Computed values

Formula	Symmetry	System	Method	Magnetic moment [μB/atom]
hexagonal MnNiGe	#194	↑↑↓↓ spin order	LDA (VWN)	0.00
GdOH	R-3m	+3% biaxial strain in the (0001) plane	WC	2.33